Computed values

[r2SCAN meta-GGA] a-In2O3, In atom (bonded to 6 O; 2.73 Å from the defect) (the lower in shift of 2 such) at interstitial H (charge -1; as a hydroxyl; nearest metals In at 2.6 Å, In at 2.7 Å, In at 2.7 Å, In at 2.7 Å and In at 2.9 Å) (remark: not checked against measurements; a learned potential made the glass; it may ionize in a larger cell; metals trap two of the electrons, and in HSE06 such forms are almost never as stable as charge +1; without the cell's charged background, about 0.2 eV higher per unit of positive charge; with the core hole its sign may differ): initial-state In 1s binding-energy shift (relative to its element's mean in the defect-free film) = 0.10 eV, initial-state In 1s binding-energy shift (relative to the same atom without the defect) = 0.15 eV
[DD-r2SCAN + one-dimensional multiphonon theory with HSE06 coupling] monoclinic HfO2 (P21/c), Lu on Hf's site next to a vacancy of O, on the O site with 3 Hf neighbours at a mean 2.08 Å, net spin 0 μB at charge +1 and 1 μB at charge 0, in a metastable form at charge 0 (remark: from an extrapolated curve; such values missed their lab check badly, and real capture can be far faster): direct multiphonon capture cross-section at 300 K (electron capture at charge +1) = 1.5e-15 cm²
[r2SCAN molecular dynamics] amorphous SiO2 bearing 2.1 trimethylsiloxy (OSiMe3) groups and 2.1 OH groups per nm², recoil ejection of OH from the surface, 8.33 eV of recoil energy imparted along the outward normal to the entire OH moiety, attached via 1 O–Si bond with its O lying 4.09 Å beneath the topmost atom, 1.45 nm² simulation cell, 0 K, single run (remark: may be off, as the trajectory didn't conserve energy well; a learned potential made the glass): force pulling the OH back (at 200.13 fs) = 0.05 eV/Å, force pulling the OH back (at 288.63 fs) = -0.02 eV/Å, force pulling the OH back (at 366.63 fs) = -0.08 eV/Å, force pulling the OH back (at 428.13 fs) = -0.01 eV/Å, force pulling the OH back (at 486.63 fs) = 0.04 eV/Å, force pulling the OH back (at 557.13 fs) = -0.01 eV/Å
[optB86b-vdW on r2SCAN geometries] RuSi (Pm-3m), Zn migration by the vacancy mechanism, on Ru's site, paired with a vacancy of Ru, rich limits set by the pure elements or spontaneous vacancies, ignoring other compounds (remark: the same calculation in r2SCAN missed its lab check; an upper bound; diffusion in real samples may be far faster): activation energy of diffusion with equilibrium vacancies (Ru-rich) = 4.62 eV, activation energy of diffusion with equilibrium vacancies (Si-rich) = 4.02 eV
[optB88-vdW//rev-vdW-DF2] NH2NH adsorbed on a (111) iridium surface already carrying 1.2 ethylcyclopentadienyl ligands per square nanometer, cell cross-section 1.61 nm^2 (remark: the same calculation in rev-vdW-DF2 missed its lab check on clean surfaces): formation energy (against NH3(g) and H2(g)) = 0.77 eV
[HSE06 hybrid DFT] diamond cubic Si, complex of substitutional S and F in an interstitial position, charge 0, spin 1/2, about Cs symmetry, nucleus: Si with 1 S at 2.31 Å and 3 Si at 2.33 to 2.36 Å, 3.96 Å from the atom with the most spin (remark: probably depends on the cell's size; sensitive to the k-mesh; the isotropic part lacks core polarization): isotropic ²⁹Si hyperfine coupling a = -7.23 MHz, axial ²⁹Si hyperfine coupling b (A∥ = a + 2b) = -5.57 MHz
[r2SCAN+rVV10] Si4O5N2 (amorphous), reaction Si-N + H2 → Si-H + H-N of one molecule with one Si-N bond, at one 1.84 Å bond picked for a low transition state and for a low product, with the attacked Si bonded to 3 O and 1 N, and the leaving N to 3 Si at angles of 110° and 142° to the bond, in the product (remark: a learned potential made the glass): distance from the attacked Si to the leaving N = 3.63 Å, distance from the attacked Si to the molecule's attacking H = 1.45 Å, distance from the molecule's attacking H to the transferred H = 1.81 Å, distance from the leaving N to the transferred H = 1.01 Å
[RPBE on rescaled r2SCAN geometries] cubic AuAl2 (Fm-3m, cubic), B in an interstitial position, preferred site, B from B2H6 with H2 evolution (remark: not checked against measurements; the lowest interstitial has a host atom off its site, which may take a high barrier to reach): solution energy (without zero-point energy) = 2.91 eV, solution energy (with zero-point energy from r2SCAN) = 2.54 eV
[r2SCAN on HSE06 geometries] rutile TiO2 (P42/mnm), Mn on Ti's site, charge 0, spin 3/2, about D2h symmetry, nucleus: Mn with 6 O at 1.90 to 1.93 Å, part of the defect and with the most spin (remark: not checked against measurements): quadrupole coupling eQVzz/h of ⁵⁵Mn = 14.0 MHz
[r2SCAN meta-GGA] regular Al atom (as a self-trapping site) near the interface of amorphous Al2O3 on amorphous InGaZn4O7, 2.2 Å into the amorphous Al2O3 from interface 2, at a site bonded to 4 O, Fermi level at the VBM of amorphous InGaZn4O7 (remark: one site in one model; not checked against measurements): formation energy from the neutral site as built (charge 0) = 0.00 eV
[r2SCAN meta-GGA] Mo (Im-3m, cubic), ordered Zn-for-Mo substitution (1 per 16 Mo sites), uncharged Mo15Zn ordered cell, symmetry Pm-3m, pulled along [100] under uniaxial stress: transverse strain (along [010], at 1% tensile strain) = -0.3 %, transverse strain (along [010], at 2.5% tensile strain) = -0.7 %, transverse strain (along [010], at 5% tensile strain) = -1.4 %, transverse strain (along [010], at 7.5% tensile strain) = -2.1 %, transverse strain (along [010], at 10% tensile strain) = -2.8 %, transverse strain (along [010], at 12.5% tensile strain) = -3.6 %
[HISS] tetragonal SrTiO3, substitutional Ru impurity at the Ti site, total spin moment of 2 μB in the +2 charge state and 3 μB in the +1 charge state (remark: depends on the cell's size; may include a distortion of the host itself; such values missed their lab check): vertical emission energy if radiative (electron capture at charge +2) = 2.69 eV, vertical photoionization energy (hole release from charge +2) = 1.36 eV
[LAK on r2SCAN geometries] non-crystalline In–Ga–Zn oxide with [In]:[Ga]:[Zn] = 3:1:1, O atom (bonded to 3 In and 1 Zn; 3.51 Å from the defect) at interstitial H (charge -1; as H on metal; nearest metals Ga at 1.8 Å, In at 1.9 Å, Zn at 3.0 Å, In at 3.4 Å and In at 3.4 Å) (remark: such values missed their lab check; a learned potential made the glass; usually not the lowest form at this charge): quadrupole coupling C_Q of ¹⁷O = 1.98 MHz
[LAK on r2SCAN geometries] a-GaZnO (Ga:Zn = 1:1), O atom (bonded to 2 Ga and 1 Zn; 3.21 Å from the defect) at an O vacancy with one H 3.9 Å away (charge -1; as H on metal; the missing O was bonded to 3 Ga; the metals nearest to the vacant site are Ga at 1.3 Å, Ga at 1.5 Å, Zn at 1.8 Å, Zn at 3.2 Å and Zn at 3.3 Å) (remark: such values missed their lab check; a learned potential made the glass; metals trap two of the electrons): quadrupole coupling C_Q of ¹⁷O = 5.44 MHz
[RPBE] Si₂Ge≡Ge• centre near the SiO2/relaxed Si0.5Ge0.5(001) interface, 0.5 Å into the Si0.5Ge0.5 from interface 2, total charge 0, reaction: Ge• + H2 → Ge-H + H (remark: one path at one site in one model; the same calculation in HSE06 missed its lab check): reaction energy from separated reactants to separated products = 1.62 eV
[r2SCAN ΔSCF on r2SCAN+rVV10 geometries] hydroxylated monoclinic ZrO2(-111) surface (4.5 bridging OH/nm²), C atom (bonded to 3 H and C) of intact adsorbed SiMe3(OEt), coverage 0.75 × 10¹⁴ cm⁻² (remark: not checked against measurements; a bond of the surface opens): core-level C 1s binding-energy shift (relative to C bonded to 3 H and C in gaseous SiMe3(OEt)) = -0.25 eV, initial-state part of the C 1s shift (relative to C bonded to 3 H and C in gaseous SiMe3(OEt)) = 0.87 eV, final-state (screening) part of the C 1s shift (relative to C bonded to 3 H and C in gaseous SiMe3(OEt)) = -1.12 eV
[PBEsol on rescaled r2SCAN geometries] trigonal Ta2N (P-3m1, trigonal), freestanding (10-10) thin film (t = 0.44 nm), 5 atomic planes thick, tantalum outermost on each side, initially 0.89 Å from the tantalum plane beneath, conduction along [0001] at 300 K (remark: not checked against measurements): ballistic conductance per width = 5.80 G₀/nm, ballistic conductance per cross-sectional area = 1.02 ×10¹⁵ S/m², ratio to the bulk's ballistic conductance per area = 1.12, ratio to the bulk's conductivity (at the same constant relaxation time) = 0.385
[PW6B95-D3(BJ)//ωB97X-D3(BJ)] gas-phase reaction MoOCl3 + HN(CH3)2 → MoO(N(CH3)2)Cl2 + HCl (remark: the same calculation in ωB97M-V missed its lab check on activation energies): activation enthalpy at 298 K (from separated reactants, doublet path) = 15.6 kJ/mol
[r2SCAN on r2SCAN+rVV10 geometries] (0001) face of wurtzite-structure ZnO after hydroxylation, carrying 5.6 OH bridges per nm², N atom (in H3N2; bonded to 2 H and N, and to Zn of the surface; donating an H bond to O) of the adsorbed product of the step OH* + N2H4 → NHNH2* + H2O, coverage 0.92 × 10¹⁴ cm⁻² (remark: the slab has an unscreened polarization field; the product may have lower forms): Bader charge of N (ground state) = -0.91 e, Bader charge of N (with the core hole, counting its charge) = -0.98 e, adsorbate's gain of Bader electrons with the core hole (which overstates the charge transfer) = 0.35
[PBEsol on rescaled r2SCAN geometries] cubic Co (Fm-3m, cubic), N_i–N_i defect pair, supercell: 108 sites, separation: 4.96 Å, shared host neighbors: none, Co neighbors of each N: 6 (remark: not checked against measurements): binding energy (positive if they attract) = -0.048 eV
[r2SCAN+rVV10] TiO2:Sc,P (α-PbO2 type, 1 Sc_Ti + 1 P_Ti per 16 f.u.), lowest-energy config. found, stress σ = 0, s.g. P1 (remark: not checked against measurements; the α-PbO2-type cell's phonons weren't tested): shortest lattice constant = 4.541 Å, middle lattice constant = 4.863 Å, longest lattice constant = 5.563 Å, volume per formula unit = 30.71 Å³, largest displacement from an ideal site = 0.58 Å
[TASK] vacant As site near the boundary between HfO2 and GaAs(110), depth 0.9 Å into GaAs from interface 1 (top GaAs(110)/HfO2 interface), bonded to 3 Ga and 1 Hf (remark: one site in one model; includes a wider rearrangement of the stack; not converged with the cell's size; the same calculation in HSE06 missed its lab check): transition level above valence band of GaAs (+1/-1) = 0.61 eV
[PBEsol on HSE06 geometries] zinc-blende InP (F-43m, cubic), H in an interstitial position, charge 0, spin 1/2, about C3v symmetry, nucleus: In with 4 P at 2.55 to 2.56 Å, 4.23 Å from the atom with the most spin, mean of 3 alike (remark: this charge is never the stable one): net spin on the atom (in its Voronoi cell) = 0.019 electrons
[r2SCAN meta-GGA] amorphous Ga-Zn oxide (Ga:Zn = 5:1), O atom (bonded to 2 Ga and 1 Zn; 3.56 Å from the defect) at an O vacancy holding one H (charge +1; as H on metal; the missing O was bonded to 3 Ga; nearest metals Ga at 1.9 Å, Ga at 2.0 Å, Ga at 2.3 Å, Ga at 3.4 Å and Ga at 3.4 Å) (remark: such values missed their lab check; a learned potential made the glass): quadrupole coupling C_Q of ¹⁷O = 4.09 MHz, field-gradient asymmetry η = 0.74
[HSE06 hybrid DFT] 2H-AlN, complex of a substitutional Si impurity at the Al site and a N vacancy, M_tot = 1 μ_B at q = -1, M_tot = 0 μ_B at q = -2, metastable state at q = -2 (remark: one charge is never the lowest (negative U); such barriers missed their lab check, and real ones can be far lower): classical capture barrier from the configuration-coordinate curves (electron capture at charge -1) = 0.07 eV, Marcus capture barrier (electron capture at charge -1) = 0.07 eV
[binary-encounter-Bethe (BEB) theory on Hartree-Fock orbitals with an ωB97M-V threshold] gaseous SiFClBr, name: bromochlorofluorosilyl radical (remark: this method missed its lab check): peak total electron-impact ionization cross section = 10.1 Å²
[r2SCAN molecular dynamics] initially adsorbate-free W(110) slab with H added at an areal density of 7.1 nm⁻², recoil ejection of WH from the surface, outward normal recoil on the WH moiety as a whole, bridging ligands shared with neighbours included, surface coordination 10 W-W/2 W-H/2 H-W, W 1.07 Å down from the highest atom, 0.85 nm² surface cell, 0 K, 11.43 eV, one trajectory, ejecta defined as the kicked atoms with ligands still bound, less any that have separated: kinetic energy of the departing fragment along the normal (at 167.08 fs) = 1.24 eV, kinetic energy of the departing fragment along the normal (at 215.22 fs) = 0.86 eV, kinetic energy of the departing fragment along the normal (at 267.94 fs) = 0.74 eV
[r2SCAN ΔSCF] monoclinic HfO2(001) film with Ti3AlC(001) top and bottom electrodes, Al atom (bonded to 1 O at 1.86 Å and 6 Ti at 2.73 to 3.18 Å; 2.8 Å from the defect's centre; in the electrode's outer plane) at Si on Ti's site (in the electrode's outer plane) in a stack (remark: atoms' shifts narrowly missed their lab check; one small model of the interface; atoms move off their sites; the stack's own moments are left out): core-level Al 2p binding energy (from the Fermi level, calibrated to one measured line) = 73.05 eV
[r2SCAN+rVV10] SiO2 glass with six Si atoms per OH group (represented by Si36O75H6), reaction Si-OH + CH3OH → Si-OCH3 + H2O of one molecule with one Si-OH bond, at one typical 1.61 Å bond of the attacked SiO4 unit, leaving O attached to 1 H and 1 Si, its other bond at 123° to this one (remark: not checked against measurements; the glass is a bond-switching model; other bonds change too): energy of the molecule beside the bond before it reacts (relative to the free gas and the empty glass) = -0.72 eV
[r2SCAN with HSE06 band edges] GaAl3P4 (P-43m), Be on Ga's site, an ordered alloy, with the pure elements as reservoirs (remark: not checked against measurements): formation energy with Fermi level in mid gap = 0.65 eV, most stable charge with Fermi level in mid gap = -1 e
[rev-vdW-DF2] surface reaction H2O(ads) → OH(ads) + H(ads) on Rh(211) precovered with 1.7 ethylcyclopentadienyl groups per nm², cell cross-section 1.78 nm^2 (remark: this method missed its lab check on clean surfaces' barriers): activation barrier from the adsorbed reactant = 0.71 eV, reverse activation barrier from the separately adsorbed products = 1.18 eV
[G0W0@ωB97X-D3(BJ)//ωB97X-D3(BJ)] gaseous Mo(iPrCp)H2, name: dihydrido(isopropylcyclopentadienyl)molybdenum (remark: not checked against measurements): binding energy of occupied level 7 (counted from the highest, with levels of like energy grouped) = 9.8 eV, binding energy of occupied level 8 (counted from the highest, with levels of like energy grouped) = 9.8 eV, binding energy of occupied level 9 (counted from the highest, with levels of like energy grouped) = 10.3 eV, binding energy of occupied level 10 (counted from the highest, with levels of like energy grouped) = 10.3 eV, binding energy of occupied level 11 (counted from the highest, with levels of like energy grouped) = 10.8 eV, binding energy of occupied level 12 (counted from the highest, with levels of like energy grouped) = 12.2 eV